First-principles data

r²SCAN predicts that the (1 0 1) HfRhCu₂ surface [I4/mmm, #139] (outermost layer Hf, subsurface Cu) has a work function φ of 3.2 eV.
r²SCAN predicts that the (101̄0) YMgIn surface [P6̄2m, #189] (outermost layer Mg, subsurface YMgIn) has a work function φ of 3.5 eV.
r²SCAN predicts that a dilute Zn solute in LaAlGe [I41md] (remark: it replaces Al; with a chemical potential of -0.53 eV for the replaced atom) has a solution energy referenced to the solute's elemental chemical potential of -0.67 eV.
r²SCAN+rVV10 with HSE06 band edges gives the H vacancy (V(H)) in C₁₃H₁₁ClCuN₃ [Cmc2₁, #36] (8b site (0.1, 0.19, 0.55)) (remark: further charges may be stable) a no. of unpaired e⁻ (charge 0) of 1 and a no. of unpaired e⁻ (charge -1) of 0.00.
r²SCAN with HSE06 band edges predicts that the Ca vacancy (V(Ca)) in K2NiF4-type calcium orthogermanate [I4/mmm, #139] has a full width at half maximum of the emission band at room temperature for electron capture at charge -1 of 0.76 eV.
r²SCAN gives Al-vacancy-assisted migration of Al-site Mg in corundum alumina (charge state -4) (remark: 1 of the search's elastic bands or relaxations gave no result, which could hide a lower path; The guest and the vacancy have formal charges of one sign, so they may repel, and be kept together only by the definition; this method missed its lab check) a (0 0 1) in-plane migration barrier of 2.53 eV.
r²SCAN with HSE06 band edges gives SrAl₂S₄ (strontium thioaluminate) [Fddd, #70] an n-type doping limit (E_CBM − EF) of 0.71 eV.
HSE gives a Nb atom occupying a Si lattice site (Nb(Si)) in alpha-silicon nitride (Wyckoff position 6c at (0.08, 0.51, 0)) a zero-phonon transition energy for electron capture by the q = +1 defect of 3.37 eV, a reorganisation energy λ for electron capture by a centre of charge +1 of 0.68 eV, an average vibrational quantum for electron capture by a centre of charge +1 of 114 meV, a Huang–Rhys factor (lower bound) for electron capture in the +1 charge state of 5.9, a classical electron capture barrier for charge state +1 of 2.68 eV and a peak emission energy Eem for electron capture at charge +1 (if radiative) of 2.70 eV.
HSE predicts that interstitial O in LaVO4 [P21/c] (remark: further charges may be stable) has a (0/+2) defect level above the top of the valence band of 1.00 eV, a (0/+2) defect level below the bottom of the conduction band of 4.15 eV, a (-2/0) defect level above the top of the valence band of 3.22 eV and a (-2/0) defect level below the bottom of the conduction band of 1.93 eV.
r²SCAN predicts that the (010) surface of Eu3NbO6 [P21/c] (ending in O over O and EuO) has a mean in-plane tensile surface stress of 0.7 N/m.
HSE gives the (110) surface of Ca4GeSe5 [I4] (ending in GeSe over CaSe, from the bulk band edges) an electron affinity of 3.1 eV.
HSE gives the (2 1 0) NaPrTe₂ surface [Fd3̄m, #227] (outermost layer NaPrTe₂, subsurface NaPrTe₂, from the bulk band edges) (remark: 4f levels left out) an IP of 5.2 eV.
r²SCAN gives the (1 0 0) NaAu₂ surface [Fd3̄m, #227] (outermost layer a half layer of Na, subsurface 2 Au) a mean in-plane tensile surface stress of 0.7 N/m.
r²SCAN with HSE06 band edges gives a Mg atom occupying a Cu lattice site (Mg(Cu)) in CuPdSbS₃ [P2₁2₁2₁, #19] (at the chemical potential limit most favorable to the defect) (remark: further charges may be stable) an E_form (EF at midgap) of 0.59 eV.
HSE predicts that an interstitial H atom (Hᵢ) in C54 RuAl₂ has a (0/+1) defect level above the top of the valence band of 0.58 eV and a (0/+1) defect level below the bottom of the conduction band of 0.01 eV.
r²SCAN+rVV10 with HSE06 band edges gives interstitial Tl (Tlᵢ) in TlNdS₂ [R3̄m, #166] (at the chemical potential limit most favorable to the defect) (remark: further charges may be stable) an E_form (EF at midgap) of 1.67 eV.